SnGe2Si3N8 (Pm), +1% uniaxial strain along [010] by PBEsol => calculated minimum vertical band gap 2.420 eV
Ru2PtAgAl (#107), +1.5% uniaxial strain along [110] by WC (remark: doubtful) => strain energy E_s 1.499 meV/atom